DFT results

1. ordered Ga0.5Al0.5Se0.5S0.5 (P3m1), +2.4% (0001) biaxial strain: r²SCAN+D3(BJ) volume 24.0 Å³/atom
2. AlCl3 (C2/m), at 1 GPa: LDA hole mass (harmonic mean over directions) 1.389 m_e
3. Mg2ZrSnO6 (P4/mmm): LDA bulk modulus 178 GPa
4. Cs2AgAlCl6 (Fm-3m): PBEsol lowest optical phonon at the zone centre (negative if imaginary) 54.04 cm⁻¹